Computed values

[SCAN] platinum nickel palladium silicide Pt2NiPdSi4 (Pm) (remark: doubtful: it includes the strain energy of another functional's geometry): energy relative to the composition-weighted average of PtNiSi2 and PtPdSi2 in their Pm forms = 2.831 meV/atom